1. Ga₃Zn₆Sr₂, thin film exposing the (10-10) face, thickness t ≈ 13 Å (ordered-cell indices), In substitution at the outermost Ga sites: r2SCAN density of states within about 0.2 eV of the Fermi level 0.359 states/eV per atom
2. HfNbCSn, (10-10) film, about 8 Å thick, with Ge for the outermost Sn: r2SCAN density of states within about 0.2 eV of the Fermi level 0.589 states/eV per atom
3. RhRaF₆ (R-3m, no. 166): PBEsol density of states within about 0.2 eV of the Fermi level 0.906 states/eV per atom, spin polarisation near the Fermi level -97.62 %, shear modulus (Hill average) 20.24 GPa, Young's modulus (Hill average) 53.73 GPa, elastic constant C11 82.12 GPa, elastic constant C12 38.54 GPa
4. AuV₂(001) slab (C2/m, no. 12), film thickness 5.9 Å: PBEsol density of states within about 0.2 eV of the Fermi level 0.965 states/eV per atom
5. La2PtAl (R3m), (11-20) surface, 6.8 Å film: HSE06 density of states within about 0.2 eV of the Fermi level 0.726 states/eV per atom
6. V4Fe5Al (P4/mmm), (110) surface, 8.0 Å film: r2SCAN+rVV10 (remark: doubtful) density of states within about 0.2 eV of the Fermi level 0.866 states/eV per atom, spin polarisation near the Fermi level -15.31 %, largest spin moment on one atom 2.645 μB
7. Ga₂AgAu₄La(11-20) slab (R-3m, no. 166), film thickness 11.1 Å: r2SCAN (remark: doubtful) density of states within about 0.2 eV of the Fermi level 0.405 states/eV per atom
8. GaNiV₄(100) slab (Cmmm, no. 65), film thickness 7.8 Å: WC density of states within about 0.2 eV of the Fermi level 1.055 states/eV per atom
9. Ta2Mo9 (P-1), (001) surface, 13.6 Å film: r2SCAN density of states within about 0.2 eV of the Fermi level 0.703 states/eV per atom
10. BiInRh(110) slab (F-43m, no. 216), film thickness 20.5 Å: HSE06 density of states within about 0.2 eV of the Fermi level 0.377 states/eV per atom
11. Al₃NbTi₂ (P-3m1, no. 164): HSE06 density of states within about 0.2 eV of the Fermi level 0.384 states/eV per atom
12. MoCr (Cmmm), (010) surface, 8.5 Å film: optB86b-vdW density of states within about 0.2 eV of the Fermi level 1.089 states/eV per atom
13. Ga₃RhCa₃Ge₂ (P-62m, no. 189): r2SCAN+rVV10 density of states within about 0.2 eV of the Fermi level 0.560 states/eV per atom
14. AlZn₅Cu₆(010) slab (Cmmm, no. 65), film thickness 12.6 Å: PBEsol density of states within about 0.2 eV of the Fermi level 0.296 states/eV per atom
15. BiSb₃Te₆(100) slab (Imm2, no. 44), film thickness 8.7 Å: HSE12s (remark: doubtful) density of states within about 0.2 eV of the Fermi level 0.277 states/eV per atom
16. GaCuPdBa (R3m, no. 160): TM density of states within about 0.2 eV of the Fermi level 0.649 states/eV per atom, mean Fermi velocity 4.847 10⁵ m/s
17. rutile IrO₂(101) slab, film thickness 7.7 Å: r2SCAN+D3(BJ) density of states within about 0.2 eV of the Fermi level 0.505 states/eV per atom
18. RbO₂F₂(100) slab (C2/m, no. 12), film thickness 13.3 Å: HSE06 density of states within about 0.2 eV of the Fermi level 0.168 states/eV per atom
19. VMgN₂(10-10) slab (R-3m, no. 166), film thickness 5.0 Å: r2SCAN+D3(BJ)-ATM density of states within about 0.2 eV of the Fermi level 0.171 states/eV per atom, spin polarisation near the Fermi level 33.46 %, largest spin moment on one atom 1.012 μB
20. WCo5 (P-62m): HSE06 (remark: doubtful: the cells may be in different spin or electronic states, so their differences needn't come from the stated change) density of states within about 0.2 eV of the Fermi level 0.426 states/eV per atom, spin polarisation near the Fermi level 18.45 %, largest spin moment on one atom 1.895 μB
21. Pt₂Sc₃, thin film exposing the (10-10) face, approximately 12 Å thick, with Pd on the outermost Pt sites: r2SCAN density of states within about 0.2 eV of the Fermi level 0.715 states/eV per atom
22. Zr₃C₂O(010) slab (C2/m, no. 12), film thickness 14.7 Å: HISS density of states within about 0.2 eV of the Fermi level 0.264 states/eV per atom
23. SnCu₂Te₃(010) slab (Imm2, no. 44), film thickness 12.9 Å: r2SCAN density of states within about 0.2 eV of the Fermi level 0.063 states/eV per atom
24. V8Mo (I4/mmm), (100) surface, 17.9 Å film: HISS density of states within about 0.2 eV of the Fermi level 0.906 states/eV per atom